Simulation summary

β-Si₃N₄(0001) (NH₂: 6.0/nm², NH: 6.0/nm²), reaction N-GaMe2* + N2H4 → N-GaMe(NHNH2)* + CH4 (co-reactant's ligand exchange; following N-H* + GaMe3 → N-GaMe2* + CH4; the grafted Ga is bonded to one N and one NH2 of the surface), cell area 1.50 nm² | RPBE//r²SCAN+rVV10 (remark: not checked against measurements) | initial-state adsorption energy ΔE_ads (negative if energetically favourable): -0.08 eV | E_rxn (non-interacting reactants to non-interacting products): -0.63 eV | reaction energy from separated reactants to separated products at the most favorable site found: -0.88 eV | reaction energy from isolated reactants to adsorbed products (before desorption): -0.51 eV | desorption energy of the gas-phase product: -0.12 eV
otherwise clean GaAs(111)A-2×2, reaction AsH2C(CH3)3(g) + CH3* → AsHC(CH3)3* + CH4(g) (exchange with a surface group; the molecule's H atom bonds to the surface group's C atom, and the rest of the molecule stays on the surface) at a surface Ga atom, a neighbouring As bears H, 1.66 nm² cell | r²SCAN+rVV10 (remark: not checked against measurements) | binding energy before reaction (negative if bound): -0.91 eV | reaction energy with both reactants and products at infinite separation: -1.03 eV | reaction energy from separated reactants to adsorbed products, before desorption: -1.21 eV | desorption energy of the gaseous product: 0.18 eV
hydroxylated monoclinic HfO₂(1̄11) with 2.3 terminal and 2.3 bridging OH/nm², reaction Fe(CO)5 → Fe(CO)4* + CO (neutral ligand's displacement), 1.31 nm² supercell | HSE06-D3(BJ)//r²SCAN+rVV10 (remark: not checked against measurements) | binding energy before reaction (negative if bound): -0.93 eV | reaction energy with both reactants and products at infinite separation: 0.45 eV | reaction energy at the most stable site found, from separated reactants to separated products: 0.17 eV | reaction energy from separated reactants to adsorbed products, before desorption: -0.11 eV | desorption energy of the gaseous product: 0.56 eV
amorphous AlF3, ligand transfer F* + TiCl4 → Cl* + TiFCl3, which hands Cl to a top Al atom (originally bonded to 5 F), 1.39 nm² cell | HSE06-D3(BJ)//r²SCAN+rVV10 (remark: not checked against measurements; one site of one small amorphous model) | initial-state adsorption energy E_ads (negative values indicate binding): -0.85 eV | energy of the separated products relative to the separated reactants: 0.09 eV | reaction energy from the separated reactants to the adsorbed products, before desorption: -0.88 eV | product desorption energy: 0.97 eV
diamond(111) fully capped with H (one H per top C, 1.0 ML), etch step (*C)3CH + CH3(g) → (*C)3C• + CH4(g) (CH3• taking H), cell area 0.88 nm² | RPBE//r²SCAN+rVV10 (remark: not checked against measurements) | binding energy of the reactant to the surface (negative if bound): 0.02 eV | E_rxn (non-interacting products minus non-interacting reactants): -0.44 eV | reaction energy from separated reactants to adsorbed products: -0.39 eV | desorption energy of the gas-phase product: -0.04 eV
hydroxylated β-Ga₂O₃(010) with 5.8 terminal and 5.8 bridging OH/nm², reaction O-H* + GaMe2(OiPr) → O-GaMe(OiPr)* + CH4 (first ligand exchange), 1.37 nm² supercell | HSE06-D3(BJ)//r²SCAN+rVV10 (remark: not checked against measurements) | binding energy before reaction (negative if bound): -1.95 eV | reaction energy at the most stable site found, from separated reactants to separated products: -2.68 eV
slab of Ge(111) whose top-layer atoms are each capped with one H, etch step (*Ge)SiI3 + H2O(g) → *GeH + SiI3(OH)(g) (H2O breaking the last Si-Ge back bond), cell area 1.25 nm² | HSE06-D3(BJ)//r²SCAN+rVV10 with a ωB97M-V cluster correction (remark: not checked against measurements) | binding energy of the reactant to the surface (negative if bound): -0.20 eV | E_rxn (non-interacting products minus non-interacting reactants): -0.02 eV | reaction energy from separated reactants to adsorbed products: -0.59 eV | desorption energy of the gas-phase product: 0.57 eV
clean Mo(110), reaction Cu(acac)2 → Cu(acac)* + acac* (dissociative adsorption), 1.12 nm² supercell | RPBE//r²SCAN+rVV10 (remark: not checked against measurements; a bond of the adsorbed molecule has already changed) | binding energy before reaction (negative if bound): -1.16 eV